Computed values

[transition-state theory on ωB97M-V//r²SCAN+rVV10] amorphous HfO2 with 6.7 OH/nm², reaction HfCl4 → HfCl3* + Cl* at a full inhibitor layer of imidazole (bound by imidazole + OH* → C3H3N2* + H2O; 3.3 per nm²), cell footprint 1.19 nm², gas pressure set to 10 Pa (remark: not checked against measurements; from a constrained structure, not a true saddle; one patch of a glass that a learned potential made; the product can fall back, so it assumes a further step that takes 1 s; with estimated vibrations): base-10 logarithm of the per-site net rate in s⁻¹ at 150 °C, assuming no competing reactions = -2.5, base-10 logarithm of the per-site net rate in s⁻¹ at 250 °C, assuming no competing reactions = -1.8, base-10 logarithm of the per-site net rate in s⁻¹ at 350 °C, assuming no competing reactions = -1.3
[transition-state theory on r²SCAN+rVV10] bare W(110), reaction WF6 → WF5* + F* at a full inhibitor layer of aniline (bound by aniline → C6H6N* + ½ H2; 2.7 per nm²), less one molecule per cell,, 1.48 nm² cell, gas at 10 Pa (remark: not checked against measurements; the product can fall back, so it assumes a further step that takes 1 s; with estimated vibrations): base-10 logarithm of the per-site net rate in s⁻¹ at 250 °C, assuming no competing reactions = 1.0, base-10 logarithm of the per-site net rate in s⁻¹ at 400 °C, assuming no competing reactions = 1.0, base-10 logarithm of the per-site net rate in s⁻¹ at 550 °C, assuming no competing reactions = 1.0
[transition-state theory on optB88-vdW//r²SCAN+rVV10] clean TiN(100) surface, reaction Ru(EtCp)(NC4H4) → Ru(EtCp)* + NC4H4* (Ru(EtCp)(NC4H4) = (ethylcyclopentadienyl)(pyrrolyl)ruthenium) at a full inhibitor layer of acetylacetone (enol) (bound by Hacac → C5H7O2* + ½ H2; 3.4 per nm²), cell footprint 1.78 nm², gas pressure set to 10 Pa (remark: not checked against measurements; a surface atom is drawn up, over an unknown barrier; from a constrained structure, not a true saddle; its electronic state is in doubt; the final products' energy is unknown; with estimated vibrations): base-10 logarithm of the per-site net rate in s⁻¹ at 150 °C, assuming no competing reactions = -71.2, base-10 logarithm of the per-site net rate in s⁻¹ at 250 °C, assuming no competing reactions = -57.8, base-10 logarithm of the per-site net rate in s⁻¹ at 350 °C, assuming no competing reactions = -48.7
[transition-state theory on rev-vdW-DF2//r²SCAN+rVV10] amorphous SiO2 with 4.1 OH/nm², reaction O-H* + Cu(hfac)2 → O-Cu(hfac)* + Hhfac (Cu(hfac)2 = bis(hexafluoroacetylacetonato)copper), cell footprint 2.90 nm², gas pressure set to 10 Pa (remark: this method missed its lab check on sticking probabilities; one patch of a glass that a learned potential made; the slab has a lower form): base-10 logarithm of the per-site net rate in s⁻¹ at 150 °C, assuming no competing reactions = -0.6, base-10 logarithm of the per-site net rate in s⁻¹ at 250 °C, assuming no competing reactions = -0.9, base-10 logarithm of the per-site net rate in s⁻¹ at 350 °C, assuming no competing reactions = -1.1, base-10 logarithm of the per-site net rate in s⁻¹ at 450 °C, assuming no competing reactions = -1.3
[transition-state theory on r²SCAN+rVV10] bare Ge(100) in the p(2×2) buckled-dimer reconstruction, reaction Ge2H6 → GeH2(GeH3)* + H*, cell footprint 1.28 nm², gas pressure set to 10 Pa (remark: this method missed its lab check on sticking probabilities; a lower path may exist; the product can fall back, so it assumes a further step that takes 1 s): base-10 logarithm of the per-site net rate in s⁻¹ at 150 °C, assuming no competing reactions = 2.0, base-10 logarithm of the per-site net rate in s⁻¹ at 250 °C, assuming no competing reactions = 1.6, base-10 logarithm of the per-site net rate in s⁻¹ at 350 °C, assuming no competing reactions = 0.9, base-10 logarithm of the per-site net rate in s⁻¹ at 450 °C, assuming no competing reactions = -0.8
[transition-state theory on rev-vdW-DF2//r²SCAN+rVV10] wurtzite-type CoO(0001) surface with a bridging OH coverage of 5.7 nm⁻² (model of the native oxide of Co), reaction C3H9OSi* + H2O → C3H10OSi + OH* at a full inhibitor layer of (dimethylamino)trimethylsilane (bound by SiMe3(NMe2) + H* → SiC3H9* + C2H7N; 2.8 per nm²), cell footprint 1.40 nm², gas pressure set to 10 Pa (remark: r2SCAN+rVV10 missed its lab check on layers' densities and losses; a higher saddle may lie on the way; includes a rearrangement of the surface; the saddle may be that of another motion; the top comes before the co-reactant splits; this method nearly closes the oxide's gap): base-10 logarithm of the per-site net rate in s⁻¹ at 150 °C, assuming no competing reactions = -4.2, base-10 logarithm of the per-site net rate in s⁻¹ at 250 °C, assuming no competing reactions = -3.4, base-10 logarithm of the per-site net rate in s⁻¹ at 350 °C, assuming no competing reactions = -2.8, base-10 logarithm of the per-site net rate in s⁻¹ at 450 °C, assuming no competing reactions = -2.3
[transition-state theory on r²SCAN+rVV10] bare Cu(111) surface, reaction [C4H9S]* + Ru(tmm)(CO)3 → [C4H9S]Ru(tmm)(CO)2* + CO (Ru(tmm)(CO)3 = tricarbonyl(trimethylenemethane)ruthenium) at a full inhibitor layer of butanethiol (bound by BuSH → C4H9S* + ½ H2; 6.1 per nm²), cell footprint 1.48 nm², gas pressure set to 10 Pa (remark: not checked against measurements; from a constrained structure, not a true saddle; the final products' energy is unknown; with estimated vibrations): base-10 logarithm of the per-site net rate in s⁻¹ at 150 °C, assuming no competing reactions = -87.9, base-10 logarithm of the per-site net rate in s⁻¹ at 250 °C, assuming no competing reactions = -71.3, base-10 logarithm of the per-site net rate in s⁻¹ at 350 °C, assuming no competing reactions = -60.0
[transition-state theory on r²SCAN+rVV10] bare cubic TaN(100), distorted, reaction Hf(NMe2)4 → Hf(NMe2)3* + NMe2* (Hf(NMe2)4 = tetrakis(dimethylamido)hafnium) at a full inhibitor layer of aniline (bound by aniline → C6H6N* + ½ H2; 3.9 per nm²), less one molecule per cell,, 1.54 nm² cell, gas at 10 Pa (remark: not checked against measurements; a structure isn't fully relaxed; an upper limit; from a constrained structure, not a true saddle; its electronic state is in doubt; the final products' energy is unknown; the ideal slab's distortion is peculiar to this cell; the true top may be higher; with estimated vibrations): base-10 logarithm of the per-site net rate in s⁻¹ at 150 °C, assuming no competing reactions = -33.9, base-10 logarithm of the per-site net rate in s⁻¹ at 250 °C, assuming no competing reactions = -28.8, base-10 logarithm of the per-site net rate in s⁻¹ at 350 °C, assuming no competing reactions = -25.3
[transition-state theory on r²SCAN+rVV10] amorphous MoO3 with 4.1 × 10¹⁴ OH/cm² (model of Mo native oxide), reaction [C6H6N]* + Ru(tmm)(CO)3 → [C6H6N]Ru(tmm)(CO)2* + CO (Ru(tmm)(CO)3 = tricarbonyl(trimethylenemethane)ruthenium) at a full inhibitor layer of aniline (bound by aniline + OH* → C6H6N* + H2O; 2.7 per nm²), less one molecule per cell,, cell footprint 1.46 nm², gas pressure set to 10 Pa (remark: not checked against measurements; a structure isn't fully relaxed; from a constrained structure, not a true saddle; one patch of a glass that a learned potential made; with estimated vibrations): base-10 logarithm of the per-site net rate in s⁻¹ at 150 °C, assuming no competing reactions = -14.9, base-10 logarithm of the per-site net rate in s⁻¹ at 250 °C, assuming no competing reactions = -12.2, base-10 logarithm of the per-site net rate in s⁻¹ at 350 °C, assuming no competing reactions = -10.3
[transition-state theory on rev-vdW-DF2//r²SCAN+rVV10] bare Ru(0001) surface, reaction [C4H9Si]H* + Ru(EtCp)2 → [C4H9Si]Ru(EtCp)* + EtCpH (Ru(EtCp)2 = bis(ethylcyclopentadienyl)ruthenium) at a full inhibitor layer of butylsilane (bound by SiH3(nBu) → SiC4H10* + H2; 6.3 per nm²), cell footprint 1.57 nm², gas pressure set to 10 Pa (remark: not checked against measurements; from a constrained structure, not a true saddle; the final products' energy is unknown; the reference layer relaxed to a lower form; with estimated vibrations): base-10 logarithm of the per-site net rate in s⁻¹ at 150 °C, assuming no competing reactions = -123.3, base-10 logarithm of the per-site net rate in s⁻¹ at 250 °C, assuming no competing reactions = -100.1, base-10 logarithm of the per-site net rate in s⁻¹ at 350 °C, assuming no competing reactions = -84.2
[transition-state theory on ωB97M-V//r²SCAN+rVV10] 4H-SiC(0001), with one OH on each top Si atom, reaction O-H* + RuCp2 → O-Ru(C5H5)* + CpH (RuCp2 = bis(cyclopentadienyl)ruthenium), 0.98 nm² cell, gas at 10 Pa (remark: r2SCAN+rVV10 missed its lab check on sticking probabilities; a lower path may exist; on the hexagonally stacked one of this polytype's two terraces): base-10 logarithm of the per-site net rate in s⁻¹ at 150 °C, assuming no competing reactions = -28.8, base-10 logarithm of the per-site net rate in s⁻¹ at 250 °C, assuming no competing reactions = -23.3, base-10 logarithm of the per-site net rate in s⁻¹ at 350 °C, assuming no competing reactions = -19.5, base-10 logarithm of the per-site net rate in s⁻¹ at 450 °C, assuming no competing reactions = -16.8
[transition-state theory on HSE06-D3(BJ)//r²SCAN+rVV10] a-Si3N4 with an areal density of 4.3 per nm² for NH2 and 4.3 per nm² for NH, reaction N-H* + Ru(EtCp)(dmpd) → N-Ru(dmpd)* + EtCpH (Ru(EtCp)(dmpd) = (2,4-dimethylpentadienyl)(ethylcyclopentadienyl)ruthenium) at a full inhibitor layer of acetic acid (bound by AcOH + NH2* → C2H3O2* + NH3; 4.3 per nm²), cell footprint 1.16 nm², gas pressure set to 10 Pa (remark: not checked against measurements; a spectator ligand has slipped on or left its metal; its edge-sharing tetrahedra may be unusually reactive; one patch of a glass that a learned potential made; the slab has a lower form; with estimated vibrations): base-10 logarithm of the per-site net rate in s⁻¹ at 150 °C, assuming no competing reactions = -36.2, base-10 logarithm of the per-site net rate in s⁻¹ at 250 °C, assuming no competing reactions = -29.6, base-10 logarithm of the per-site net rate in s⁻¹ at 350 °C, assuming no competing reactions = -25.2
[transition-state theory on optB88-vdW//r²SCAN+rVV10] 0.50 ML O/Mo(110) in the (2×1) phase (3-fold hollow sites), reaction HfCp(NMe2)3 → C11H22HfN3* + H* (by C-H scission, on the surface's metal atoms; HfCp(NMe2)3 = (cyclopentadienyl)tris(dimethylamido)hafnium), cell footprint 1.12 nm², gas pressure set to 10 Pa (remark: r2SCAN+rVV10 missed its lab check on sticking probabilities; a lower path may exist; assumes that the H is carried off; crowded by its periodic images; other bonds change too; with estimated vibrations): base-10 logarithm of the per-site net rate in s⁻¹ at 150 °C, assuming no competing reactions = 4.1, base-10 logarithm of the per-site net rate in s⁻¹ at 250 °C, assuming no competing reactions = 4.1, base-10 logarithm of the per-site net rate in s⁻¹ at 350 °C, assuming no competing reactions = 3.7, base-10 logarithm of the per-site net rate in s⁻¹ at 450 °C, assuming no competing reactions = 2.9
[transition-state theory on r²SCAN+rVV10] bare Co(0001) surface, reaction Ru(EtCp)2 → Ru(EtCp)* + EtCp* (Ru(EtCp)2 = bis(ethylcyclopentadienyl)ruthenium) at a full inhibitor layer of butylphosphonic acid (bound by BuPO3H2 → PC4H10O3* + ½ H2; 5.4 per nm²), cell footprint 1.47 nm², gas pressure set to 10 Pa (remark: not checked against measurements; a surface atom is drawn up, over an unknown barrier; from a constrained structure, not a true saddle; the final products' energy is unknown; the top may be a constrained point on the way into the layer; with estimated vibrations): base-10 logarithm of the per-site net rate in s⁻¹ at 150 °C, assuming no competing reactions = -52.0, base-10 logarithm of the per-site net rate in s⁻¹ at 250 °C, assuming no competing reactions = -42.3, base-10 logarithm of the per-site net rate in s⁻¹ at 350 °C, assuming no competing reactions = -35.7
[transition-state theory on r²SCAN+rVV10] amorphous Al2O3 with 7.2 OH per nm², reaction C8H11O3Si* + H2 → C8H12O3Si + H* at a full inhibitor layer of trimethoxy(phenyl)silane (bound by SiPh(OMe)3 + H* → SiC8H11O2* + CH4O; 1.8 per nm²), 1.11 nm² cell, gas at 10 Pa (remark: this method missed its lab check on layers' densities and losses; crowded by its periodic images; one patch of a glass that a learned potential made; other bonds change too; the slab has a lower form; with estimated vibrations): base-10 logarithm of the per-site net rate in s⁻¹ at 150 °C, assuming no competing reactions = -26.5, base-10 logarithm of the per-site net rate in s⁻¹ at 250 °C, assuming no competing reactions = -19.7, base-10 logarithm of the per-site net rate in s⁻¹ at 350 °C, assuming no competing reactions = -15.1, base-10 logarithm of the per-site net rate in s⁻¹ at 450 °C, assuming no competing reactions = -11.8
[transition-state theory on rev-vdW-DF2//r²SCAN+rVV10] model native oxide of W: a-WO3, 4.1 OH nm⁻², reaction O-H* + Mo(cht)(CO)3 → O-Mo(CO)3(cht·H)* (Mo(cht)(CO)3 = tricarbonyl(cycloheptatriene)molybdenum), cell footprint 1.46 nm², gas pressure set to 10 Pa (remark: this method missed its lab check on sticking probabilities; a lower path may exist; one patch of a glass that a learned potential made; the product can fall back, so it assumes a further step that takes 1 s): base-10 logarithm of the per-site net rate in s⁻¹ at 150 °C, assuming no competing reactions = -4.9, base-10 logarithm of the per-site net rate in s⁻¹ at 250 °C, assuming no competing reactions = -7.0, base-10 logarithm of the per-site net rate in s⁻¹ at 350 °C, assuming no competing reactions = -8.3, base-10 logarithm of the per-site net rate in s⁻¹ at 450 °C, assuming no competing reactions = -9.3